Calculated properties

## triclinic CdHg$_2$O$_6$Se (space group P$\bar{1}$, no. 2), O-site Cl (site 1 of 6), 1-in-24 replacement
r²SCAN+D3(BJ)-ATM results
remark: doubtful: it includes the strain energy of another functional's geometry
ΔE$_{sub}$: 1.71 eV

## Cs3K3As2 (space group R-3m)
r²SCAN results
calculated density: 2.672 g/cm³
mean NN distance: 3.458 angstrom
lattice parameter a: 7.181 angstrom
unit cell dimension c: 27.80 angstrom
average distance d$_{avg}$ from K to the 2 nearest atoms: 3.246 angstrom

## monoclinic FeLaNaO$_6$W (space group P2$_1$, no. 4), La-site Ca, 1-in-4 replacement
optB88-vdW results
remark: doubtful: it includes the strain energy of another functional's geometry
ΔE$_{sub}$: 1.03 eV

## hexagonal Ga$_3$Ir$_2$NiTi$_3$ (space group P$\bar{6}$2m, no. 189), (10$\bar{1}$0)-oriented surface, d$_{slab}$ = 12.3 Å
MACE-MPA-0 (machine-learned potential) results
surface formation energy: 2.12 J/m2

## monteponite (cadmium oxide), Cd-site Na, dopant: Na, 12.5%
r²SCAN results
lattice parameter a: 4.680 angstrom
average of the 6 shortest interatomic distances from the doping site: 2.368 angstrom
relative change in mean atomic volume: -1.647 %

## NbW3C4 (space group Fmm2)
HSE06 results
remark: doubtful: it includes the strain energy of another functional's geometry
formation energy per atom: -0.20 eV atom⁻¹

## tetragonal Co$_4$CrGa$_3$ (space group P4/mmm, no. 123), Ga-site Sn (14-fold site), dopant: Sn, 16.7%
PBEsol+DMFT results
largest long-lived d-shell local moment in the paramagnetic state: 2.030 μB
highest instantaneous on-site magnetic moment of the d electrons: 2.738 μB

## Cd5SSe4 (space group I-4m2), (100) surface, 4.3 Å film
PBEsol results
ionization potential (IP): 5.72 eV

## tetragonal zirconium germanate (space group I4$_1$/a, no. 88), Ge-site Si, dopant: Si, 10%
r²SCANh results
calculated widest gap in the density of states around E$_F$: 5.495 eV
calculated energy separation between the highest filled and lowest empty states: 5.495 eV

## Y2CrMnO6 (space group P21/c), neutral Y vacancy, 40-atom cell, from the pure elements
HSE06 results
remark: not the ground state; doubtful: it includes the strain energy of another functional's geometry
formation enthalpy: 10.59 eV

## CdHgGeSiP4 (space group I-4)
PBEsol results
remark: doubtful
average electron effective mass: 0.17 m_0

## cubic Pt$_7$Sn (space group Fm$\bar{3}$m, no. 225), Sn-site Sb, 1-in-4 replacement
r²SCAN+SOC results
density of electronic states g(E) within roughly 0.4 eV on either side of the Fermi level: 0.898 states/eV per atom

## cubic La$_3$Po$_4$Y (space group Pm$\bar{3}$m, no. 221)
HISS results
remark: doubtful: the cell and its end members may not have kept one structure
E$_{mix}$ (ref. LaPo and YPo, both Fm$\bar{3}$m): 21.15 meV/atom

## tetragonal CoFePt$_2$ (space group I4/mmm, no. 139), (100)-oriented surface, d$_{slab}$ = 9.4 Å
PBEsol results
workfunction: 5.08 eV

## ScAl2 (space group P63/mmc)
r²SCAN+SOC results
density of electronic states g(E) within roughly 0.4 eV on either side of the Fermi level: 0.545 states/eV per atom

## tetragonal As1 Br2 Sb1 Sr4 (space group I4̄m2, tetragonal)
PBEsol results
calculated band gap E$_g$: 0.93 eV